DFT results

formula & space group & case & functional & remark & ΔE$_{f}$ [eV] \\
\hline
HfSSe & - & neutral Se vacancy (VSe) in a sheet, relative to the pure elements, supercell of 36 atoms & WC & doubtful: it includes the strain energy of another functional's geometry & 3.05 \\
TaPt$_{3}$S$_{2}$Se$_{6}$ & Pm, no. 6 & neutral S vacancy (VS) (next to 3 Pt), relative to the pure elements, supercell of 36 atoms & PBE+D3(BJ) & doubtful & 2.10 \\
ScGa$_{2}$AlO$_{6}$ & Cm, no. 8 & neutral Li at an interstitial site (Li$_{\mathrm{i}}$), relative to the pure elements, supercell of 30 atoms & PW91 & doubtful: it includes the strain energy of another functional's geometry & 0.76 \\
A15 Nb$_{3}$Ge & Pm$\bar{3}$n, no. 223 & neutral Nb vacancy (VNb), 32-atom simulation cell, Nb-rich chemical potentials & GGA-PBE & doubtful: it includes the strain energy of another functional's geometry & 1.49 \\
NbSn$_{2}$S$_{4}$Se$_{2}$ & P3m1, no. 156 & neutral S on the Se site (SSe) (next to 3 Nb), relative to the pure elements, supercell of 36 atoms & optB88-vdW & doubtful: it includes the strain energy of another functional's geometry & -0.53 \\
CdS & R3m & neutral S vacancy, under -0.75% of biaxial strain in the (111) plane, 32-atom cell, Cd-rich & DFT-LDA & doubtful: it includes the strain energy of another functional's geometry & 1.88 \\
ScAg$_{2}$Al & Fm$\bar{3}$m, no. 225 & neutral Sc vacancy (VSc), relative to the pure elements, supercell of 32 atoms & PET-MAD-S 1.6 (machine-learned potential) & - & 1.49 \\
Ti5CN4 & C2/m & neutral Ti vacancy (next to 6 N), 30-atom cell, from the pure elements & WC & doubtful: it includes the strain energy of another functional's geometry & 4.02 \\
RhCuAl2 & Pmm2 & neutral Rh vacancy (site 3 of 3), 24-atom cell, from the pure elements & GGA-PBEsol & - & 2.02 \\
Sc$_{2}$GaAlO$_{6}$ & Cm, no. 8 & neutral H at an interstitial site (H$_{\mathrm{i}}$), relative to the pure elements, supercell of 30 atoms & r2SCAN+D3(BJ)-ATM & doubtful: it includes the strain energy of another functional's geometry & 1.75 \\
ZrMoS4 & P-6m2 & neutral Zr-on-Mo antisite, 24-atom cell, from the pure elements & r2SCAN+rVV10 & doubtful: it includes the strain energy of another functional's geometry & -1.60 \\
AlSb & F-43m & neutral Sb vacancy, 54-atom cell, Sb-rich & PBE+D4 & doubtful: it includes the strain energy of another functional's geometry & 3.48 \\